DFT results

Within PBEsol, CdZn3Se3Te (space group R3m) is found to have a calculated VBM–CBM gap of 0.47 eV.
AgCu3Ga3 (space group I4mm) (in the AgCu3Al3 lattice) was studied in MS1 (remark: doubtful), where its electronic DOS in a window of about ±0.2 eV centered on the Fermi energy equals 0.274 states/eV per atom.
CuNbO3 (space group C2/m) was studied in r2SCAN (remark: doubtful), where its electron band mass equals 2.01 mₑ.
Within rev-vdW-DF2, In3BN3Sb (space group P3m1) is found to have an atomic volume of 16.7 A^3/atom.
Within MACE-MPA-0 (machine-learned potential), MnNiV2O7 (space group C2) (-3% strain applied along the [001] axis) (remark: not the ground state) is found to have an atomic volume of 12.7 A^3/atom.
Ir3Pd2Cu (space group P-3m1) (at 3 GPa) was studied in r2SCAN, where its electronic DOS in a window of about ±0.2 eV centered on the Fermi energy equals 1.285 states/eV per atom.
Within PBEsol, sillenite Bi12ZrO20 is found to have a ΔHf of -1.43 eV atom⁻¹.
antiperovskite Ba3SnO (space group Pm-3m) (at 6 GPa) was studied in r2SCAN+SOC, where its calculated VBM–CBM gap equals 0.00 eV.
Within r2SCAN, PtZn2Sn (space group P63/mmc) is found to have a volumetric mass density of 10.42 g/cc, a mean nearest-neighbour distance of 2.588 Å, a lattice constant a of 4.528 Å, a cell length c of 7.983 Å and an average of the 3 shortest interatomic distances from the Sn site of 2.614 Å.
Ag6O2ClBr (space group Cmmm) was studied in WC, where its calculated VBM–CBM gap equals 0.00 eV.
Within PBEsol, NiAgPd3Al (space group P-6m2) (remark: doubtful) is found to have an electronic DOS in a window of about ±0.2 eV centered on the Fermi energy of 0.479 states/eV per atom.
Mg3Se2S (space group Pm) was studied in LDA (remark: doubtful: it includes the strain energy of another functional's geometry), where its ΔHf equals -1.33 eV atom⁻¹.